DFT results

Formula, Space group, Theory, Result
SrAs4, P4_12_12, r2SCAN+rVV10, hole effective mass in the ab plane 1.7 m0; hole eff. mass (c direction) 2.4 m0
TiV3O8, P1, r2SCAN+U, electron effective mass at 12° from the a axis 2.3 m0; effective electron mass along a direction 7° from [010] 4.1 m0; electron effective mass along a direction 7° from the reciprocal axis c* 37 m0
Ba2Ir2Zn3Ga, Cm, r2SCAN meta-GGA, "ħω_p 3.56 eV; Fermi-surface rms average of v_F 4.40 ×10⁵ m/s; interconnect figure of merit ρλ 18.5 ×10⁻¹⁶ Ω m²; ω_p,min 2.52 eV; maximum plasma frequency 4.19 eV; ρλ along the most favorable axis 13.2 ×10⁻¹⁶ Ω m²"
Th3AgC, Cmcm, r2SCAN meta-GGA, volume per atom 25.0 Å^3/atom
Sc2ZrGaN, P4/mmm, r2SCAN meta-GGA, small-sphere absorption in water over the 400–700 nm range 12 μm²/μm³; small-sphere absorption in water over the 700–1350 nm range 3.9 μm²/μm³
AuIn5Se8, P-42m, r2SCAN+rVV10, density 5.95 g/cm^3
Sc2Fe3Ir, R-3m, r2SCAN meta-GGA, bulk elastic modulus 144 GPa
BaAg8S5, P2_1/m, r2SCAN meta-GGA, hole effective mass at 5° from the normal to the ab plane 0.57 m0; b-axis hole effective mass 0.68 m0; hole band mass in a direction inclined at 5° to [100] 0.88 m0
K4HBrCl2, P2/m, r2SCAN+rVV10, electron occupation of the 3p subshell per potassium atom 6.0; barycentre of the filled part of the K 3p band referenced to the valence band edge E_v -12.95 eV; electron occupation of the 1s subshell per hydrogen atom 1.6; barycentre of the filled part of the H 1s band referenced to the valence band edge E_v -0.16 eV; electron occupation of the 4p subshell per bromine atom 5.8; barycentre of the filled part of the Br 4p band referenced to the valence band edge E_v -2.22 eV
Ag2BeGeO4, I-4, r2SCAN meta-GGA, ΔE(VB1–VB2) 0.08 eV
La3Pd2In3, P-62m, r2SCAN meta-GGA, bulk elastic modulus 67 GPa
AgMg5O6, C2/m, r2SCAN meta-GGA, average Bader volume of Ag 13.8 Å³; average Bader volume of Mg 4.6 Å³; average Bader volume of O 13.8 Å³
Ta2Ir2Au, P4/mbm, r2SCAN meta-GGA, interband ε_2 at 0.5 eV 56; interband ε_2 at 0.75 eV 41; interband ε_2 at 1 eV 30; interband ε_2 at 1.25 eV 24; interband ε_2 at 1.5 eV 18; interband ε_2 at 2 eV 21
Ba2TaO5, Pnma, r2SCAN meta-GGA, nearest-neighbour Ta–O distance 1.87 Å; nearest-neighbour Ba–O distance 2.63 Å
EuNiAl4Si2, P4/mmm, r2SCAN meta-GGA, formation energy -0.48 eV per atom
Sc2InSi, P21/m, r2SCAN meta-GGA, nearest-neighbour In–Si distance 2.70 Å; nearest-neighbour Sc–Si distance 2.79 Å